Calculated properties

Compound & Symmetry & Case & Theory & Result \\
\hline
Ru2CuAl & Pmmm & - & LAK & density of states within about 0.2 eV of the Fermi level 1.317 states/eV per atom; mean Fermi velocity 3.352 10⁵ m/s \\
Hf2RuRh & Fm-3m & - & WC & density of states within about 0.2 eV of the Fermi level 0.763 states/eV per atom; mean Fermi velocity 4.006 10⁵ m/s \\
AlTiSc₂N & No. 123 & - & LDA+SOC & density of states within about 0.2 eV of the Fermi level 0.676 states/eV per atom \\
MgY₅ & No. 187 & - & MS1 & density of states within about 0.2 eV of the Fermi level 1.745 states/eV per atom \\
BiSnIn₂Cu & No. 156 & - & revTPSS & density of states within about 0.2 eV of the Fermi level 0.534 states/eV per atom \\
ZrGe₅O₃ & No. 157 & - & PBEsol+SOC & density of states within about 0.2 eV of the Fermi level 0.487 states/eV per atom \\
SrMgPd2Zn2 & P-3m1 & - & HISS & density of states within about 0.2 eV of the Fermi level 0.350 states/eV per atom \\
Nb4InC2O & P-6m2 & - & DFT (LDA) & density of states within about 0.2 eV of the Fermi level 0.403 states/eV per atom \\
SnVO₂ & No. 166 & - & r2SCAN+SOC & density of states within about 0.2 eV of the Fermi level 0.345 states/eV per atom; largest spin moment on one atom 1.846 μB; largest orbital moment on one atom, in size 0.033 μB \\
LaAu2AgGa2 & P-3m1 & - & DFT-PBEsol & density of states within about 0.2 eV of the Fermi level 0.527 states/eV per atom; shear modulus (Hill average) 33.49 GPa; Young's modulus (Hill average) 90.37 GPa; elastic constant C11 173.9 GPa; elastic constant C12 97.63 GPa; elastic constant C13 68.23 GPa \\
Ga₃NiY₃Si₂ & No. 189 & - & DFT-PBEsol & density of states within about 0.2 eV of the Fermi level 0.457 states/eV per atom; shear modulus (Hill average) 57.28 GPa; Young's modulus (Hill average) 143.2 GPa; elastic constant C11 143.5 GPa; elastic constant C12 71.18 GPa; elastic constant C13 61.94 GPa \\
Al₄Sr & No. 139 & fixed SrMg₄ cell & DFT-PBEsol & density of states within about 0.2 eV of the Fermi level 0.566 states/eV per atom; Drude plasma energy (mean over directions) 5.697 eV; Drude plasma energy (in the basal plane) 5.202 eV; Drude plasma energy (along c) 6.577 eV; resistivity times mean free path, ρλ (mean over directions) 12.73 10⁻¹⁶ Ω m²; resistivity times mean free path, ρλ (in the basal plane) 15.57 10⁻¹⁶ Ω m² \\